At the rev-vdW-DF2 level, an ordered monolayer of the thiol C11H24S (R-SH → RS* + ½ H2, R = undecyl) on clean W(110) single-crystal surface (surface density 4.04 molecules per nm², 2 in each cell) (remark: this kind of calculation missed its lab check; such tilts were far too large) shows a mean tilt of the tails from the surface normal of 43.5 degrees.
At the rev-vdW-DF2 level, an ordered monolayer of the carboxylic acid C13H26O2 (R-COOH → RCOO* + ½ H2, R = dodecyl) on clean Au(111) single-crystal surface (surface density 3.92 molecules per nm², 2 in each cell) (remark: this kind of calculation missed its lab check; such tilts were far too large; without the herringbone reconstruction) shows a mean tilt of the tails from the surface normal of 49.5 degrees.
At the rev-vdW-DF2 level, an ordered monolayer of the thiol C8H18S (R-SH → RS* + ½ H2, R = octyl) on bare Pt(111) (4.28 molecules per nm², 2 per cell) (remark: this kind of calculation missed its lab check; such tilts were far too large) shows a mean tilt of the tails from the surface normal of 39.5 degrees.
At the rev-vdW-DF2 level, an ordered monolayer of the thiol C8H18S (R-SH → RS* + ½ H2, R = octyl) on clean Ir(111) single-crystal surface (surface density 4.49 molecules per nm², 2 in each cell) (remark: this kind of calculation missed its lab check; such tilts were far too large) shows a mean tilt of the tails from the surface normal of 38 degrees.
According to rev-vdW-DF2, an ordered monolayer of the carboxylic acid C7H6O2 (R-COOH → RCOO* + ½ H2, R = phenyl) on bare TiN(100) (3.2 molecules per nm², 2 per cell) (remark: this kind of calculation missed its lab check; such tilts were far too large) has a mean tilt of the tails from the surface normal of 7 degrees.
According to rev-vdW-DF2, an ordered monolayer of the alkyne C14H26 (R-C≡CH → RCC* + ½ H2, R = dodecyl) on clean Mo(110) single-crystal surface (surface density 4.09 molecules per nm², 2 in each cell) (remark: this kind of calculation missed its lab check; such tilts were far too large) has a mean tilt of the tails from the surface normal of 42.5 degrees.
At the rev-vdW-DF2 level, an ordered monolayer of the phosphonic acid C6H7O3P (R-PO(OH)2 → RPO3* + H2, R = phenyl) on clean Cu(111) single-crystal surface (surface density 4.55 molecules per nm², 2 in each cell) (remark: this kind of calculation missed its lab check; such tilts were far too large) shows a mean tilt of the tails from the surface normal of 0.5 degrees.
According to rev-vdW-DF2, an ordered monolayer of the alcohol C4H10O (R-OH → RO* + H*, R = butyl, H* on a surface anion) on bare Cu2O(111) (4.84 molecules per nm², 3 per cell) (remark: this kind of calculation missed its lab check; such tilts were far too large; a non-stoichiometric surface may be more stable; not every molecule is bonded to the surface; protons moved, so the layer isn't quite the equation's product; includes a rearrangement of the surface) has a mean tilt of the tails from the surface normal of 34.3 degrees.
At the rev-vdW-DF2 level, an ordered monolayer of the thiol C11H25NS (R-SH → RS* + ½ H2, R = 11-aminoundecyl) on bare Ru(0001) (4.54 molecules per nm², 2 per cell) (remark: this kind of calculation missed its lab check; such tilts were far too large) shows a mean tilt of the tails from the surface normal of 38.5 degrees.
At the rev-vdW-DF2 level, an ordered monolayer of the phosphonic acid C6H6F9O3P (R-PO(OH)2 → RPO3H* + H*, R = 1H,1H,2H,2H-perfluorohexyl, H* on a surface anion) on clean α-Al2O3(0001) surface (surface density 2.04 molecules per nm², 2 in each cell) (remark: this kind of calculation missed its lab check; such tilts were far too large; protons moved, so the layer isn't quite the equation's product; includes a rearrangement of the surface) shows a mean tilt of the tails from the surface normal of 69 degrees.
At the rev-vdW-DF2 level, an ordered monolayer of the alkyne C14H26 (Si-H* + R-C≡CH → Si-CH=CHR*, R = dodecyl) on H-terminated Si(111) (one H per surface Si atom) (surface density 3.91 molecules per nm², 2 in each cell) (remark: this kind of calculation missed its lab check; such tilts were far too large) shows a mean tilt of the tails from the surface normal of 47 degrees.
According to rev-vdW-DF2, an ordered monolayer of the carboxylic acid C7H6O2 (R-COOH → RCOO* + H*, R = phenyl, H* on a surface anion) on pristine (001) facet of monoclinic-phase HfO2 (surface density 3.79 molecules per nm², 2 in each cell) (remark: this kind of calculation missed its lab check; such tilts were far too large; includes a rearrangement of the surface) has a mean tilt of the tails from the surface normal of 30 degrees.
According to rev-vdW-DF2, an ordered monolayer of the phosphonic acid C4H11O3P (R-PO(OH)2 → RPO3H* + H*, R = butyl, H* on a surface anion) on bare monoclinic WO3(001) (3.69 molecules per nm², 2 per cell) (remark: this kind of calculation missed its lab check; such tilts were far too large; protons moved, so the layer isn't quite the equation's product) has a mean tilt of the tails from the surface normal of 31 degrees.
According to rev-vdW-DF2, an ordered monolayer of the phosphonic acid C4H11O3P (R-PO(OH)2 → RPO3H* + ½ H2, R = butyl) on bare Ag(111) (3.97 molecules per nm², 2 per cell) (remark: this kind of calculation missed its lab check; such tilts were far too large) has a mean tilt of the tails from the surface normal of 42.5 degrees.
At the rev-vdW-DF2 level, an ordered monolayer of the thiol C4H10S (R-SH → RS* + ½ H2, R = butyl) on clean Rh(111) single-crystal surface (surface density 4.6 molecules per nm², 2 in each cell) (remark: this kind of calculation missed its lab check; such tilts were far too large) shows a mean tilt of the tails from the surface normal of 36.5 degrees.
At the rev-vdW-DF2 level, an ordered monolayer of the alcohol C8H18O (R-OH → RO* + H*, R = octyl, H* on a surface anion) on clean anatase TiO2(101) surface (surface density 3.45 molecules per nm², 2 in each cell) (remark: this kind of calculation missed its lab check; such tilts were far too large; protons moved, so the layer isn't quite the equation's product) shows a mean tilt of the tails from the surface normal of 52.5 degrees.